r2SCAN+rVV10 gives the (10-10) surface of Ge3Si (P63mc) (10.4 Å film, hydrogen-capped) a theoretical band gap of 1.0 eV.

MACE-MPA-0 (machine-learned potential) gives the LuRbOS(11-20) surface (R3m) (5.5 Å thick film) a surface energy of 0.5 J/m2.